Simulation summary

Within r²SCAN, LaAu4Sn6 (I-42m) is found to have a density of states at the Fermi energy of 0.48 per eV per atom.